First-principles data

With DFT (r2SCAN), we obtain for Zn2AgSrGe (No. 44) a permittivity at 633 nm (ε1) of 0.60 and a permittivity at 633 nm (ε2) of 17. With DFT (r2SCAN), we obtain for L12 ZrAl3 (Pm-3m) a permittivity at 633 nm (ε1) of -0.04 and a permittivity at 633 nm (ε2) of 12. With DFT (r2SCAN), we obtain for AuPdNb2 (No. 123) a permittivity at 633 nm (ε1) of -13 and a permittivity at 633 nm (ε2) of 19. With DFT (r2SCAN), we obtain for Au2BaAs2 (No. 12) a permittivity at 633 nm (ε1) of 4.8 and a permittivity at 633 nm (ε2) of 17.